Simulation summary

Q: What does r2SCAN meta-GGA give for V_O–V_O in α-quartz germania (charge state 0) (remark: such values missed their lab check)?
A: The O 1s BE shift vs. the defect-free crystal in the initial-state approximation (single atom 3.8 Å from the defect centre, 3rd highest in value of 3 environments at this distance) is -0.15 eV, the initial-state O 1s core-level binding energy shift relative to the pristine crystal for an atom 3.8 Å from the defect center (2nd highest value among 3 inequivalent site types at that distance) is -0.04 eV, the oxygen 1s initial-state core-level shift (CLS) in binding energy with respect to the pristine crystal, for the one atom with the highest value among 3 inequivalent types 3.8 Å from the center of the defect is 0.06 eV, the O 1s XPS binding energy shift from the pristine host (initial-state approximation, one atom 4.4 Å away from the defect center) is -0.20 eV and the O 1s XPS binding energy shift from the pristine host (initial-state approximation, one atom 5.1 Å away from the defect center) is 0.11 eV.

Task: estimate the r2SCAN meta-GGA result for F on O's site next to Sc on Zr's site in monoclinic ZrO2 (P21/c) (charge 0, on the O site with 3 Zr at 2.05 to 2.16 Å) (remark: such values missed their lab check).
Answer: O 1s XPS binding energy shift from the pristine host (initial-state approximation, one atom 3.3 Å away from the defect center) 0.07 eV, O 1s XPS binding energy shift from the pristine host (initial-state approximation, one atom 3.5 Å away from the defect center) 0.04 eV, O 1s binding-energy shift from the defect-free crystal in the initial-state approximation (average of 2 atoms 3.6 Å from the defect center) 0.07 eV, O 1s XPS binding energy shift from the pristine host (initial-state approximation, one atom 3.7 Å away from the defect center) 0.05 eV, O 1s XPS binding energy shift from the pristine host (initial-state approximation, one atom 4.8 Å away from the defect center) 0.14 eV and O 1s XPS binding energy shift from the pristine host (initial-state approximation, one atom 5.1 Å away from the defect center) 0.18 eV

Q: What does r2SCAN meta-GGA give for Al_Hf–Liᵢ in monoclinic hafnia (charge state 0) (remark: such values missed their lab check)?
A: The initial-state O 1s core-level binding energy shift relative to the pristine crystal for an atom 2.8 Å from the defect center (higher value of 2 inequivalent site types at that distance) is 0.20 eV, the O 1s XPS binding energy shift from the pristine host (initial-state approximation, one atom 3.0 Å away from the defect center) is 0.10 eV, the O 1s XPS binding energy shift from the pristine host (initial-state approximation, one atom 3.8 Å away from the defect center) is -0.02 eV, the O 1s XPS binding energy shift from the pristine host (initial-state approximation, one atom 5.3 Å away from the defect center) is -0.15 eV and the O 1s XPS binding energy shift from the pristine host (initial-state approximation, one atom 5.9 Å away from the defect center) is -0.16 eV.

Q: What does r2SCAN meta-GGA give for Ga_Al–Zr_Al in α-aluminum oxide (R3̄c, no. 167) (charge state -1) (remark: such values missed their lab check)?
A: The O 1s binding-energy shift from the defect-free crystal in the initial-state approximation (average of 3 atoms 1.9 Å from the defect center) is -1.31 eV, the O 1s binding-energy shift from the defect-free crystal in the initial-state approximation (average of 2 atoms 2.6 Å from the defect center) is -0.33 eV, the O 1s XPS binding energy shift from the pristine host (initial-state approximation, one atom 2.7 Å away from the defect center) is -0.33 eV and the O 1s binding-energy shift from the defect-free crystal in the initial-state approximation (average of 3 atoms 3.1 Å from the defect center) is -0.67 eV.